r2SCAN run on tetragonal TlGdCu2F8 [I422] finished: nearest neighbours (Cu–F) = 1.89 Å, nearest neighbours (Gd–F) = 2.32 Å, nearest neighbours (Tl–F) = 2.76 Å